formula, case, functional, remark, result
gaseous AlF⁺, "doublet, cation of: aluminium monofluoride", ωB97X-D3(BJ), -, zero-point energy 0.058 eV; harmonic wavenumber 940 cm-1
gaseous B(SMe)3, name: tris(methanethiolato)borane, ωB97X-D3(BJ), -, zero-point energy 3.369 eV
gaseous RhCp(PF3)⁺, "doublet, cation of: (cyclopentadienyl)(trifluorophosphine)rhodium", ωB97X-D3(BJ), -, zero-point energy 2.614 eV
gaseous GeMe3(OtBu), name: (tert-butoxy)trimethylgermane, ωB97X-D3(BJ), -, zero-point energy 6.462 eV
gaseous AlCpMe2, name: (cyclopentadienyl)dimethylaluminium, ωB97X-D3(BJ), -, zero-point energy 4.245 eV
gaseous TeMe(vinyl)⁺, "doublet, cation of: methyl(vinyl)tellurium", ωB97X-D3(BJ), -, zero-point energy 2.154 eV
gaseous Ru(OH)4⁺, "doublet, cation of: tetrahydroxoruthenium", ωB97X-D3(BJ), -, zero-point energy 1.562 eV
gaseous InBr3(C2H4)⁻, "doublet, anion of: tribromo(ethylene)indium", ωB97X-D3(BJ), -, zero-point energy 1.439 eV
gaseous NiHBr⁺, "doublet, rearranged, cation of: bromohydridonickel", ωB97X-D3(BJ), -, zero-point energy 0.206 eV
gaseous GeMeI3, name: triiodo(methyl)germane, ωB97X-D3(BJ), -, zero-point energy 1.078 eV; lowest harmonic wavenumber 65 cm-1; highest harmonic wavenumber 3184 cm-1
gaseous In(iPr)3⁺, "doublet, cation of: triisopropylindium", ωB97X-D3(BJ), -, zero-point energy 7.589 eV
gaseous OsCl, name: osmium monochloride, ωB97X-D3(BJ), -, zero-point energy 0.026 eV; harmonic wavenumber 420 cm-1
gaseous Nb(NH2)5⁻, "doublet, anion of: pentaamidoniobium", ωB97X-D3(BJ), -, zero-point energy 3.332 eV
gaseous SbFCl2, name: dichlorofluoroantimony, ωB97X-D3(BJ), -, zero-point energy 0.119 eV
gaseous Ph, name: phenyl radical, ωB97X-D3(BJ), -, zero-point energy 2.398 eV
gaseous PbMe, name: methyllead, ωB97X-D3(BJ), -, zero-point energy 0.918 eV; lowest harmonic wavenumber 442 cm-1; highest harmonic wavenumber 3143 cm-1
gaseous W(CO)2(NO)⁻, "singlet, anion of: dicarbonyl(nitrosyl)tungsten", ωB97X-D3(BJ), a ground state's spin is unsure, zero-point energy 0.612 eV; lowest harmonic wavenumber 42 cm-1; highest harmonic wavenumber 1935 cm-1
gaseous ZrCl2(OEt)⁻, "singlet, anion of: dichloro(ethoxo)zirconium", ωB97X-D3(BJ), -, zero-point energy 1.950 eV
gaseous TiF4(NH3)⁻, "doublet, anion of: amminetetrafluorotitanium", ωB97X-D3(BJ), -, zero-point energy 1.221 eV
gaseous WBr3⁻, "quintet, anion of: tungsten tribromide", ωB97X-D3(BJ), -, zero-point energy 0.052 eV
gaseous InMe(NHtBu)⁺, "singlet, cation of: (tert-butylamido)(methyl)indium", ωB97X-D3(BJ), -, zero-point energy 4.748 eV
gaseous IrMeCl⁺, "triplet, cation of: chloro(methyl)iridium", ωB97X-D3(BJ), -, zero-point energy 0.986 eV; lowest harmonic wavenumber 108 cm-1; highest harmonic wavenumber 3200 cm-1
gaseous HfCp⁻, "triplet, anion of: (cyclopentadienyl)hafnium", ωB97X-D3(BJ), more diffuse functions might bind the anion more, zero-point energy 2.224 eV
gaseous Al(tBu)Cl2⁻, "doublet, anion of: (tert-butyl)dichloroaluminium", ωB97X-D3(BJ), -, zero-point energy 3.362 eV
gaseous IrClBr2⁻, "doublet, anion of: dibromochloroiridium", ωB97X-D3(BJ), a ground state's spin is unsure, zero-point energy 0.068 eV
gaseous COI2, name: diiodooxocarbon, ωB97X-D3(BJ), -, zero-point energy 0.241 eV
gaseous ZrCpF3⁺, "doublet, cation of: (cyclopentadienyl)trifluorozirconium", ωB97X-D3(BJ), -, zero-point energy 2.399 eV
gaseous SbO2F⁻, "doublet, anion of: fluorodioxoantimony", ωB97X-D3(BJ), -, zero-point energy 0.165 eV
gaseous SeS2⁺, "doublet, rearranged, cation of: selenium disulfide", ωB97X-D3(BJ), -, zero-point energy 0.087 eV
gaseous In(SiCl3)Cl2, name: dichloro(trichlorosilyl)indium, ωB97X-D3(BJ), -, zero-point energy 0.234 eV; lowest harmonic wavenumber 10 cm-1; highest harmonic wavenumber 615 cm-1
gaseous WHF5⁻, "doublet, anion of: pentafluorohydridotungsten", ωB97X-D3(BJ), -, zero-point energy 0.465 eV; lowest harmonic wavenumber 16 cm-1; highest harmonic wavenumber 1893 cm-1
gaseous SnCl4(SMe2), name: tetrachloro(dimethyl sulfide)tin, ωB97X-D3(BJ), -, zero-point energy 2.276 eV